First-principles data

HSE06 on r2SCAN geometries gives an O atom (bonded to 1 In and 2 Zn; 3.47 Å from the defect) at interstitial H (charge +1; as a hydroxyl; nearest metals Zn at 2.4 Å, In at 2.5 Å, In at 2.7 Å, In at 2.7 Å and Zn at 3.6 Å) in reduced-density amorphous InGaZnO4 (ρ = 5.24 g cm⁻³) (remark: such values missed their lab check; a learned potential made the glass) a nuclear quadrupole coupling constant C_Q of ¹⁷O of 5.63 MHz.